HSE06-D3(BJ) run on α-cristobalite SiO2(101) with 4.9 single silanols per nm², band of the antisymmetric Si-O stretch of O bonded to two Si (one mode per cell) at the reacting site after the step O-H* + SiMe3(NMe2) → O-SiMe3* + HNMe2, 1.6 nm² cell (remark: such values missed their lab check in r2SCAN+rVV10; the product may have lower forms) finished: harmonic normal-mode frequency = 1106 cm⁻¹